First-principles data

Calculations on H2/Ir(111) (methylcyclopentadienyl precoverage 1.2 nm⁻²) (supercell area of 1.61 nm²) with rev-vdW-DF2 yield a H-H bond length within the adsorbate of 0.75 Å.